DFT results

## low quartz (silicon dioxide), F_i–Sn_Si pair, minimum-energy configuration at every charge state
HSE06 results
remark: the supercell may bias an open shell's anisotropy; it may have changed its form; not checked against measurements
E_form(ε_biax = +2%) − E_form(ε_biax = 0), (001) plane, q = 0: -422 meV
formation energy at +1% strain under [100] uniaxial stress relative to the unstrained crystal, charge state 0, energetically most favourable orientation: -182 meV

## HZO (space group Pc, #7), Y_Zr–W_Hf pair, ordered alloy, ground-state structure in each charge state
HSE06 results
remark: the supercell may bias an open shell's anisotropy; it may have changed its form; not checked against measurements
E_form(ε_biax = +2%) − E_form(ε_biax = 0), (001) plane, q = 0: -111 meV